MnGeTe3 [R3m]; r2SCAN+rVV10; largest atomic moment: 3.77 μB; magnetisation: 0.28 T; size of the spin polarisation at Fermi level: 72 %; lead of parallel spins over the best other order: 6 meV per magnetic atom
MgTiMo2O6 [Imm2]; DFT (r2SCAN); volume: 11.3 Å³ per atom
CaPdSn [P-62m]; DFT-PBE; calculated band gap: 0.00 eV
SrNi2Ge2 [I4/mmm]; DFT-PBE; formation energy: -0.51 eV per atom
K2LaNpO6 [Fm-3m]; DFT (r2SCAN); magnetic moment: 0.00 μB per atom
ThPtGe [P-62m]; DFT (r2SCAN); density: 12.74 g/cm³; cohesive energy: 6.14 eV/atom; states at Fermi level: 0.143 per eV per atom
K2NbH6 [P-62m]; DFT (r2SCAN); spin polarisation of a current along its best direction: 0.0 %; largest altermagnetic splitting: 0.00 eV; mean altermagnetic splitting: 0.000 eV
copper hydroxyfluoride (Cu(OH)F) [P21]; r2SCAN+rVV10; largest atomic moment: 0.67 μB; lead of parallel spins over the best other order: -38 meV per magnetic atom